Calculated properties

At the PBEsol on rescaled r2SCAN geometries level, interstitial H paired with Si substituting for Cu in Cu (space group Fm-3m) (3.16 Å pair in a 108-site cell, 3 host atoms common to both first shells, H–Cu coordination number 6) (remark: not checked against measurements) shows a binding energy (positive if they attract) of -0.026 eV.